Simulation summary

## tetragonal CsBe₄P₂As (P4/mmm)
PET-MAD-S 1.6 (machine-learned potential) results
stiffness matrix element C44: 33.62 GPa
Poisson's ratio (Voigt–Reuss–Hill average): 0.193
longitudinal sound velocity vl (polycrystalline): 5.446 km s⁻¹
transverse wave speed cT in a polycrystalline solid: 3.358 km s⁻¹
θD from the mean sound velocity: 423.1 K

## ScZrRuAu (P4mm), on the lattice of ScZrRuRh
vdW-DF3-opt2 results
remark: doubtful
average electron speed at the Fermi level: 4.101 10⁵ m/s

## trigonal Ba₂ZnF₆ (P3̄m1), +1.5% uniaxial strain along [0001], other dimensions held
HSE06 results
computed E_gap: 8.2 eV

## rhombohedral MgHg₃S₂Te₂ (R3m)
HISS results
mean atomic volume: 30 Å^3/atom